Computed values

Crystal & System & Functional & Remark & Result \\
\hline
Ru thermal ALD on Ru(10$\bar{1}$1) with Ru(cymene)(chd) as precursor and N$_2$H$_4$ as co-reactant & doses: 10 Pa for 2 s then 100 Pa for 10 s, with 5 s purges, chd: 1,3-cyclohexadiene, cymene: p-cymene & a mean-field microkinetic model on optB88-vdW//rev-vdW-DF2 (worse than guessing on published processes) & this model missed its lab check; the model has no sink for the precursor's carbon, so any that stays limits growth & lowest temperature of the ALD window (scanned from 50 to 400 °C) 325 °C \\
Rh-on-Rh(100) thermal ALD (precursor: Rh(EtCp)(1,3-CHD), reactant: H$_2$) & doses: 10 Pa for 2 s then 100 Pa for 10 s, with 5 s purges, chd: 1,3-cyclohexadiene & a mean-field microkinetic model on r²SCAN+rVV10//rev-vdW-DF2 (worse than guessing on published processes) & this model missed its lab check; the model has no sink for the precursor's carbon, so any that stays limits growth & lowest temperature of the ALD window (scanned from 50 to 400 °C) 250 °C \\
thermal ALD cycle CoCl$_2$ / purge / SiH$_4$ / purge for Co on Co(0001) & doses: 10 Pa for 2 s then 100 Pa for 10 s, with 5 s purges & a mean-field microkinetic model on r²SCAN+rVV10//rev-vdW-DF2 (worse than guessing on published processes) & this model missed its lab check; growth may be false or begin too cold, as the functionals may put it too far downhill; some by-products' volatility is assumed & lowest temperature of the ALD window (scanned from 50 to 400 °C) 200 °C; highest temperature of the ALD window (scanned from 50 to 400 °C) 400 °C \\
thermal ALD of iridium from cyclopentadienylbis(ethylene)iridium(I) and H$_2$O on Ir(211) & doses: 10 Pa for 2 s then 100 Pa for 10 s, with 5 s purges & a mean-field microkinetic model on RPBE//rev-vdW-DF2 (worse than guessing on published processes) & this model missed its lab check; every site acts as a step edge in the model; the precursor already loosens a ligand as it lands; the model has no sink for the precursor's carbon, so any that stays limits growth & lowest temperature of the ALD window (scanned from 50 to 400 °C) 325 °C \\